DFT results

NbIrNi4 in F-43m, No. 216, neutral antisite Nb on the Ir sublattice, pure-element reservoirs, 24-atom supercell by DFT (r2SCAN) (remark: doubtful: it includes the strain energy of another functional's geometry) → formation energy 0.15 eV
CaAuAl in Pnma, No. 62, neutral antisite Au on the Ca sublattice, pure-element reservoirs, 24-atom supercell by r2SCAN+SOC (remark: doubtful: it includes the strain energy of another functional's geometry) → formation energy 1.59 eV
TaNb3AsP3 in Cm, No. 8, neutral antisite As on the P sublattice (site 6 of 6), pure-element reservoirs, 32-atom supercell by MACE-MPA-0 (machine-learned potential) → formation energy 0.76 eV
MnHgSe2 in P63/mmc, neutral Se vacancy, 32-atom cell, from the pure elements by DFT (r2SCAN) → formation energy 1.10 eV
YbSi3 in I4/mmm, No. 139, neutral B in an interstitial position, ytterbium-rich, 64 atoms/cell by DFT (PBEsol) → formation energy 1.62 eV
Sc3HfCu2 in P4/mmm, No. 123, neutral Sc vacancy (8-fold site), pure-element reservoirs, 24-atom supercell by DFT (r2SCAN) (remark: doubtful) → formation energy 2.60 eV
UVC2 in Pnma, No. 62, neutral U vacancy, pure-element reservoirs, 32-atom supercell by PET-OMat-S (machine-learned potential) → formation energy 5.65 eV
Pb2Cd5Te7 in P1, No. 1, neutral Te vacancy (site 7 of 7), pure-element reservoirs, 28-atom supercell by DFT (PBEsol) → formation energy 1.98 eV
Cr4InGeC2 in P-6m2, neutral Ge vacancy, 32-atom cell, from the pure elements by DFT (r2SCAN) (remark: doubtful) → formation energy -0.67 eV
In3GaN2As2 in Cm, No. 8, neutral H in an interstitial position, pure-element reservoirs, 48-atom supercell by PET-OMat-S (machine-learned potential) → formation energy -0.34 eV
YRh6Si4 in P-6m2, No. 187, neutral Si vacancy (9-fold site), pure-element reservoirs, 33-atom supercell by PET-OMAD-S (machine-learned potential) → formation energy 4.47 eV
BaRuPtO6 in P312, No. 149, neutral O vacancy, pure-element reservoirs, 27-atom supercell by hybrid DFT (HSE06) (remark: doubtful: it includes the strain energy of another functional's geometry) → formation energy 1.12 eV
ScTiAl6 in P4/mmm, No. 123, neutral Ti vacancy, pure-element reservoirs, 64-atom supercell by DFT (PBEsol) → formation energy 1.51 eV
WMo3Se5Te3 in Pm, No. 6, neutral antisite W on the Te sublattice (site 3 of 3), pure-element reservoirs, 24-atom supercell by hybrid DFT (HSE06) (remark: doubtful: it includes the strain energy of another functional's geometry) → formation energy 5.42 eV
Zn3Al2O6 in R3m, No. 160, neutral Zn vacancy (site 2 of 3), pure-element reservoirs, 44-atom supercell by MACE-MPA-0 (machine-learned potential) → formation energy 4.67 eV
W3MoSSe7 in Pm, No. 6, neutral Se vacancy (site 2 of 7), pure-element reservoirs, 24-atom supercell by r2SCAN+rVV10 → formation energy 3.34 eV
Ca2Pt3Zn in R-3m, No. 166, neutral H in an interstitial position, pure-element reservoirs, 24-atom supercell by DFT (r2SCAN) → formation energy 0.13 eV
InGaAlP3 in Cc, No. 9, neutral antisite P on the Al sublattice, pure-element reservoirs, 36-atom supercell by DFT (PBEsol) → formation energy 2.94 eV
Mn2Au3Al in P4mm, neutral Al vacancy, 24-atom cell, from the pure elements by DFT (r2SCAN) → formation energy 0.71 eV
La2AuGe in P2_1/m, No. 11, neutral antisite La on the Au sublattice, pure-element reservoirs, 32-atom supercell by MACE-MPA-0 (machine-learned potential) → formation energy 2.05 eV
TiNb2Ru6Al3 in I4/mmm, neutral Ru-on-Nb antisite, 24-atom cell, from the pure elements by hybrid DFT (HSE06) (remark: doubtful: it includes the strain energy of another functional's geometry) → formation energy 2.91 eV
YPdAl5 in P4/mmm, No. 123, neutral Pd vacancy, pure-element reservoirs, 28-atom supercell by DFT (PBEsol) → formation energy 3.16 eV
TaVPt14 in P4/mmm, neutral V-on-Pt antisite (site 5 of 5), 32-atom cell, from the pure elements by DFT (PBEsol) (remark: doubtful) → formation energy -1.36 eV
MnIr3Al2 in P4/mmm, No. 123, neutral Mn vacancy, pure-element reservoirs, 24-atom supercell by SevenNet-l3i5 (machine-learned potential) → formation energy 1.16 eV